Computed values

initially clean Cu(111) after adsorption of 13.7 Cl atoms per nm², reaction Cl(g) → Cl(surface), simulation cell with a 0.66 nm² cross-section parallel to the surface by RPBE//r²SCAN+rVV10 (remark: r2SCAN+rVV10 missed its lab check; a rebuilt layer, which a real surface needn't reach) => coverage-averaged reaction energy, 0 → this coverage -2.32 eV
polar orthorhombic (Pca21) Hf0.5Zr0.5O2 with Ce on 6.25% of the cation sites, (111) film at -3% biaxial strain, one quasi-random Hf15Zr15Ce2O64 cell, single domain, axis 1 the long one and 3 along the polarization as counted from fluorite by DFT (LDA) (remark: not checked against measurements) => piezoelectric coefficient e33 -2.69 C/m², piezoelectric coefficient e31 -0.87 C/m², piezoelectric coefficient e32 -1.87 C/m², piezoelectric coefficient e15 0.00 C/m², piezoelectric coefficient e24 0.90 C/m²
a shorted capacitor of polar (Pca21) Hf0.5Zr0.5O2 (001) between W(110) electrodes, 8 cation planes thick, ordered alloy, bcc W strained to fit the film, abrupt single-domain model, polarization counted from cubic fluorite, with 1/2 O added and 1/2 H added for each outermost cation at its top interface, at the bottom electrode by RPBE on r²SCAN+rVV10 geometries (remark: the same calculation in r2SCAN+rVV10 missed its lab check; includes any change in the interface's bonding) => ferroelectric modulation of the electron barrier height (polarisation away from minus towards the electrode) -0.31 eV
the reaction Ru(dmbd)* → Ru(CH3C(CH)C(CH2)CH3)* + H* on Ru(10-15), dmbd: 2,3-dimethylbutadiene by rev-vdW-DF2 (remark: this method puts whole depositions too far uphill) => reaction energy with each species adsorbed separately -0.12 eV
GaAs, interstitial silicon, in the lowest-energy configuration along its migration path by DFT-r2SCAN (remark: this method missed its lab check) => relaxation volume for q = +2, EF at the VBM 19.9 Å^3, ΔV_rel (q = +2, EF = EC) 55.4 Å^3
GaN, aluminum on the gallium site adjacent to a gallium monovacancy, charge -2, spin 1/2, about C1 symmetry, nucleus: Ga with 4 N at 1.92 to 1.97 Å, 1.92 Å from the atom with the most spin by r²SCAN on HSE06 geometries => ⁶⁹Ga quadrupole coupling constant 13.8 MHz, Voronoi atomic spin population ρ -0.006 electrons
bixbyite In2O3 (Ia-3), interstitial nitrogen, charge state 0, C1 symmetry by RPBE at r²SCAN's lattice => N-O bond distance at the defect site 1.357 Å
O vacancy with added N near the amorphous HfO2/amorphous InGa3Zn2O8 interface, within non-crystalline HfO2, 0.1 Å from interface no. 2 by HISS (remark: one site in one model; the defect moves or rebonds away from this site; a lower structure may be missing; includes a wider rearrangement of the stack; not checked against measurements) => nitrogen binding energy (positive when bound, relative to the free atom) for a charge-conserving reaction at q = +2 1.75 eV
freestanding (101)-oriented ZrO2 thin film 8 cation layers thick, cut from the ferroelectric orthorhombic Pca2_1 phase, polar axis: c, substitution: O → 2 F, substitutions per face per cell: 1, cell area: 37 Å², face labels: by as-cut polarization by LDA on r²SCAN+rVV10 geometries (remark: not checked against measurements) => ΔE_bulk of the parent phase relative to the m-phase (P21/c) 40.1 meV per cation
wurtzite AlN (P63mc), N on Al's site, charge +1, spin 1/2, about Cs symmetry, nucleus: Al with 4 N at 1.86 to 1.98 Å, 2.85 Å from the atom with the most spin, mean of 2 alike by r²SCAN on HSE06 geometries => ²⁷Al CQ 7.57 MHz, Voronoi atomic spin population ρ 0.007 electrons
β-Si3N4, manganese on the silicon site, q = -2, S = 5/2, without phonon–carrier scattering, orientational average by PBEsol (partly with r²SCAN force constants) + T-matrix and Boltzmann transport (remark: the same calculation in r2SCAN missed its lab check on dopants that give free carriers; the defect's scattering is probably a little low; leaves out scattering by the defect's spin or reorientation; may not be converged in the phonon mesh; rough, as it's largely extrapolated to long waves; this method makes the pure crystal's conductivity far too high) => phonon heat conductivity for 1 × 10²¹ defects per cubic centimeter at 300 K 23.2 W/m-K
gas-phase reaction Zr(NEtMe)(OMe)3 → ZrH(OMe)3 + MeN=CHMe by PBE0-D3(BJ) => magnitude of the imaginary vibrational frequency at the first-order saddle point 178 1/cm, r‡(C···H), breaking 2.023 Å, r‡(Zr···N), breaking 2.434 Å, dTS(Zr-H), forming bond 1.944 Å